First-principles data

gaseous W(OH)3Cl2
functional: ωB97M-V//ωB97X-D3(BJ)
ground-state spin multiplicity (2S+1): 2

adsorbate-free Ge(100) with tilted dimers in a p(2×2) arrangement, band of the rock of CH3 bonded to N (the 2nd highest in wavenumber of 4 such; one mode per cell) at the reacting site after the step SiMe3(NMe2) → SiMe3* + NMe2*, 1.3 nm² cell
functional: r2SCAN+rVV10
remark: not checked against measurements; the product may have lower forms
surface-normal component of the infrared intensity per cell: 2.0 km/mol

atomic H adsorbed on Si-terminated tetragonal WSi2(112) precovered with 12.1 O per nm², 1.24 nm² cell
functional: rev-vdW-DF2
remark: the surface itself rearranges; the layer rearranges into a higher form than its reference, and a lower one may exist; may include a further rebuilding of the surface
minimum adsorbate–surface H–W distance: 1.78 Å

Rh(EtCp)(cod) adsorbed on Rh(100), cod: 1,5-cyclooctadiene
functional: r2SCAN+rVV10//rev-vdW-DF2
remark: the same calculation in rev-vdW-DF2 missed its lab check on binding energies; an adsorbed state has a lower form, perhaps behind a barrier
harmonic ΔG_ads at 200 °C, 10 Pa: -1.12 eV
harmonic ΔG_ads at 300 °C, 10 Pa: -0.84 eV
harmonic ΔG_ads at 400 °C, 10 Pa: -0.56 eV

bilayer of α-In2Se3-type Al2Te3 (fourfold side down) in AbBcA BcCaB stacking, sites lettered from the bottom, anions in capitals
functional: rev-vdW-DF2 with spin-orbit coupling
remark: not checked against measurements; rough, as the gap is nearly or fully closed
valence band maximum at the Γ point with respect to the top-surface vacuum level: -5.639 eV
contribution of layer 1 from the bottom to the valence band maximum: 0.00 %
contribution of layer 2 from the bottom to the valence band maximum: 100 %
E_CBM − E_vac(top) at 0.91 of the way from Γ to M: -5.628 eV
layer-projected weight of the conduction band minimum (CBM) on layer 1 from the bottom: 95 %
layer-projected weight of the conduction band minimum (CBM) on layer 2 from the bottom: 5 %

ZnEt2 adsorbed on bare tetragonal W2N(001), of the β-Mo2N type, coverage 0.68 per nm², reacted: split into Zn (on W) and 2 × C2H5 (on W), 2 Zn-C bonds opened
functional: r2SCAN+rVV10
remark: this method missed its lab check; the surface is metastable, as it has a lower form; other products may be lower
ΔE_ads, reactive, from the gas phase (exothermic < 0): -3.60 eV

bare W(110), Cl atom (in Cl3Si; bonded to Si, and to W of the surface; one of 2 alike) of the adsorbed product of the step SiCl4 → SiCl3* + Cl*, coverage 0.88 per nm²
functional: RPBE ΔSCF on r2SCAN+rVV10 geometries
remark: its lab check passed, but had no case like this; the product may have lower forms
EB(Cl 2p3/2) (EF = 0, calibrated to one experimental line): 199.30 eV

monoclinic HfO₂, Sc–Nb defect pair (Sc_Hf–Nb_Hf), charge +1, spin 1/2, about C1 symmetry, nucleus: O with 2 Hf at 2.04 Å and 1 Sc at 2.13 Å, 2.71 Å from the atom with the most spin
functional: hybrid DFT (HSE06)
¹⁷O HFC principal value Aii (lowest in magnitude): 0.94 MHz
intermediate-magnitude principal value of the ¹⁷O hyperfine tensor: 1.30 MHz
oxygen-17 hyperfine interaction tensor eigenvalue farthest from zero: -23.4 MHz
core contribution to the ¹⁷O Fermi contact term: 6.80 MHz

interstitial N in the subsurface of Al-terminated NiAl(100), the most weakly bound atom of an adsorbed layer of 10.6 N atoms/nm² (7 per cell), with the others left on the surface, most stable site up to 2.15 Å deep
functional: BEEF-vdW on rescaled rev-vdW-DF2 geometries
remark: the same calculation in rev-vdW-DF2 missed its lab check on pure metals; metastable, as a structure with another adatom moved lies lower
energy difference ΔE with respect to N at the surface adsorption site: 3.01 eV

SiHCl₃ on Si-terminated NbSi₂(101̄2) with 7.8 preadsorbed CH₃ per nm², 1.53 nm² cell
functional: optB88-vdW//rev-vdW-DF2
remark: the same calculation in rev-vdW-DF2 missed its lab check on clean surfaces; the surface itself rearranges; an adsorbed state may be short-lived; may include a further rebuilding of the surface
ΔΔE_ads vs. clean surface (positive = weaker binding): -0.01 eV

gas-phase dissociative ionization e⁻ + Ir(CO)(PMe3) → Ir(CO)⁺ + PMe3 + 2 e⁻
functional: CCSD(T)//ωB97X-D3(BJ)
remark: not checked against measurements
thermochemical threshold at 0 K: 11.02 eV

amorphous Ga-Zn-O with Ga:Zn = 2:1, O atom (bonded to 3 Ga at 1.83 to 2.03 Å), defect-free, quenched sample 4
functional: LAK on r2SCAN geometries
remark: such values missed their lab check; a learned potential made the glass; the sign means little, as η is near 1
NQCC C_Q for ¹⁷O: 4.86 MHz

initially bare Si(111), with adatoms and rest atoms (2×2), after adsorbing 7.8 F per nm², 1.53 nm² cell
functional: r2SCAN+rVV10
remark: a rebuilt layer, which a real surface needn't reach
mean net atomic charge (Bader) of added F with 1 Si neighbours: -0.87 e
mean bonded F-Si interatomic distance, added F attached to 1 Si: 1.599 Å

InGaZnO₄ (amorphous, quench rate = 3 K/ps), In atom (bonded to 5 O at 2.02 to 2.20 Å), defect-free, quenched sample 6
functional: LAK on r2SCAN geometries
remark: such values missed their lab check, which had only other elements; a learned potential made the glass; the sign means little, as η is near 1
¹¹⁵In quadrupole coupling C_Q (eQV_zz/h): 84 MHz

hydroxylated α-cristobalite SiO₂(101) (single silanols, 4.9 OH/nm²), reaction O-SiI3* + H2O → O-SiI2(OH)* + HI (co-reactant's ligand exchange; following O-H* + SiI4 → O-SiI3* + HI; the grafted Si is bonded to one O of the surface), 1.63 nm² cell
functional: r2SCAN+rVV10
length of the new silicon–oxygen bond in the reaction product: 1.62 Å
length of the new hydrogen–oxygen bond in the reaction product: 0.97 Å

Zn at the coincidence interface of Mo(001) with TiN(001), substituting for Mo 1.6 Å from the interface plane, one solute atom per 0.79 nm², matched at 8:9 surface cells, rotated by 45°, TiN strained by -0.7% and -0.7%
functional: DFT (r2SCAN)
remark: not checked against measurements; an idealized interface, with no sites tried inside the TiN
segregation energy ΔE_seg from a bulk Mo substitutional site (negative if bound): -0.66 eV